| formula | symmetry | case | functional | result |
|---|---|---|---|---|
| tetragonal Cs2Li5SbTe2 | I4/mmm | (001) face | r²SCAN+rVV10 | semilocal ionisation energy 1.35 eV; semilocal electron affinity -0.15 eV |
| monoclinic ordered KHf0.75Ti2.25N4 | Pm | compare: mixture | RPBE against the same mixture relaxed again | energy in RPBE above the mixture of its competing phases 69 meV per atom |
| tetragonal BaIrTe2 | P4/nmm | - | PBEsol | magnetic moment 0.0 μB per atom |
| rhombohedral ordered In1.5Ga0.5O3 | R3 | - | r2SCAN | bulk modulus 186 GPa |
| orthorhombic W6MoReSi16 | Pmma | (001) face | the study of adsorption in HSE06+D4 (starting from r²SCAN's structures) | adsorption energy of H by HSE06+D4 -0.88 eV; adsorption energy of Cl by HSE06+D4 -1.25 eV; adsorption energy of H less that of Cl by HSE06+D4 0.37 eV |
| hexagonal Zn3BeTe4 | P6_3mc | - | r²SCAN+rVV10 | formation energy -0.5 eV per atom |
| tetragonal FrAl2SbTe2 | P-4m2 | (001) face | r²SCAN+rVV10 | semilocal ionisation energy 1.78 eV; semilocal electron affinity 0.46 eV |
| monoclinic SnClF2 | Cm | - | r²SCAN+rVV10 | bulk modulus 29 GPa |